Calculated properties

SbVN2Cl2, sheet by LDA => electronic density of states near the Fermi level (within about 0.2 eV) 0.371 states/eV per atom
RuCoSn$_{8}$ in I-4c2, no. 120 by rev-vdW-DF2 => V/N 23.1 Å^3/atom